Calculated properties

compound, symmetry, system, lab value, method, result
LiBO2, I-42d, -, -, the Bethe-Salpeter equation (on r2SCAN's bands), binding energy of the lowest singlet exciton by the Bethe-Salpeter equation 0.669 eV; height of the first bright exciton above the lowest singlet 568 meV; height of the lowest singlet exciton above the lowest triplet 73.1 meV
BaCeYb₂O₅, Cmc2₁, -, -, r2SCAN+U, formation energy -3.45 eV per atom
Mn₄AsCl₅, C2/m, transition: Néel, -, r2SCAN+U+rVV10 fit to orders, Curie-Weiss temperature by the fit to orders -279 K; magnon bandwidth by the fit to orders 19 meV; magnon speed by the fit to orders 4.1 km/s
Mg2Si, I4/mmm, -, "Mg2Si (cubic, Fm-3m): formation enthalpy -0.2197 eV/atom", DFT (PBE), formation energy 0.08 eV per atom
Cu2Mn4Te5, C2, -, -, DFT (r2SCAN), volume 27.6 Å³ per atom
Na₂LiSe₃, P1, -, -, hybrid DFT (HSE06), magnetic moment 0.00 μB per atom
FeV₃O₉, Pnma, -, -, r2SCAN+U, calculated least direct gap 2.56 eV
MoNi2P3, P-6m2, -, -, DFT (r2SCAN), volume 13.0 Å³ per atom
MgHf₃Re₂, P4/mmm, -, -, DFT (r2SCAN), magnetic moment 0.00 μB per atom
Mn2FeTaO6, P1, -, -, DFT (r2SCAN), formation energy -2.29 eV per atom
InAs, -, (110) facet, "ionisation energy 5.31 eV (single crystal, (110) face, 2.5e+15 carriers per cm³, 300 K, photoelectric emission)", DFT (PBE), ionization energy 4.84 eV
Ca₃Si₂P₄, P2₁/c, -, -, DFT (r2SCAN), magnetic moment 0.00 μB per atom